[r2SCAN meta-GGA] SnGe3 [Cmcm], (001) surface, 6.3 Å film, hydrogen-capped: surface energy referenced to the bulk and molecular H2 = 0.349 J/m²
[mBEEF] SiSn [Pnnm], (001) surface, 10.6 Å film, hydrogen-capped (remark: doubtful: it includes the strain energy of another functional's geometry): surface energy referenced to the bulk and molecular H2 = 0.233 J/m²
[HSE06 hybrid DFT] hexagonal SnGe [P63/mmc], (0001) slab, hydrogen-terminated film, 14.1 Å thick (remark: doubtful: it includes the strain energy of another functional's geometry): surface energy referenced to the bulk and molecular H2 = 0.390 J/m²
[optB88-vdW] GeSi5 [P2/c], (001) surface, 12.3 Å film, hydrogen-capped (remark: doubtful: it includes the strain energy of another functional's geometry): surface energy referenced to the bulk and molecular H2 = 0.350 J/m²
[HSE06 hybrid DFT] orthorhombic SnGe2 [Imma], (110) slab, hydrogen-terminated film, 8.0 Å thick (remark: doubtful: it includes the strain energy of another functional's geometry): surface energy referenced to the bulk and molecular H2 = 0.336 J/m²